Simulation summary

LDA (VWN) gives RbCdF3 [Pm-3m] (on the lattice of CsCdF3) a calculated E$_g$ of 2.8 eV. PBEsol predicts that PtCo3GeSi3 [Pm] (+2.4% biaxial strain in the (001) plane) has a calculated E$_g$ of 0.0 eV. PBE predicts that monoclinic Ga$_3$PAs$_2$ [Cm, No. 8] has a calculated E$_g$ of 0.6 eV. HSE06@PBE gives trigonal Sn$_3$S$_5$Se [P3m1, No. 156] (-1.5% [0001] uniaxial strain) a calculated E$_g$ of 1.5 eV.